Calculated properties

A sheet of Pt4Te5S3 was studied in SevenNet-l3i5 (machine-learned potential) (remark: doubtful: the cell and its end members may not have kept one structure), where its mixing energy relative to isostructural PtTe2 and PtS2 sheets equals 23.80 meV per atom. Within PBEsol, a sheet of PtTeS (remark: doubtful: it includes the strain energy of another functional's geometry) is found to have a mixing energy relative to isostructural PtTe2 and PtS2 sheets of 38.14 meV per atom.